{"compound": "aqueous etching of the Si–O linkage of the cluster Si(OH)3-OB(OH)2, modelling borosilicate glass, by HF in combination with H3PO4", "system": "3 extra explicit H2O, [preassociated etchant] = 1 M, associative mechanism", "method": "ωB97M-V/SMD//B3LYP-D4", "remark": "this method missed its lab check", "electronic energy ΔE of the third reaction intermediate (adduct) measured from the separated reactants [kJ/mol]": -57.3, "ΔE_elec of TS4 (Si–O cleavage) vs. separated reactants [kJ/mol]": -56.7, "relative electronic energy of the product complex (separated reactants set to zero) [kJ/mol]": -78.7}
{"compound": "the aqueous cleavage of the Si-N bond of SiF3-NHSi(NH2)3 (a cluster model of silicon nitride) by HF2⁻", "system": "3 further explicit waters, etchant at 1 mol/L, associative path", "method": "ωB97M-V/SMD//B3LYP-D4", "remark": "this method missed its lab check", "electronic energy ΔE of the third reaction intermediate (adduct) measured from the separated reactants [kJ/mol]": -177.0, "ΔE_elec of TS4 (Si–N cleavage) vs. separated reactants [kJ/mol]": -124.6, "relative electronic energy of the product complex (separated reactants set to zero) [kJ/mol]": -167.1}
{"compound": "aqueous reaction of HF with SiF3–NHSiH3 (a molecular model of silicon nitride) to cleave the Si–N linkage", "system": "associative attack at 1 molar etchant, with 4 more water molecules included explicitly", "method": "ωB97M-V/SMD//B3LYP-D4", "remark": "this method missed its lab check", "electronic energy ΔE of the third reaction intermediate (adduct) measured from the separated reactants [kJ/mol]": -133.3, "electronic energy of the fourth transition state relative to the separated reactants (Si-N breaks and H transfer) [kJ/mol]": -76.6, "relative electronic energy of the product complex (separated reactants set to zero) [kJ/mol]": -130.3}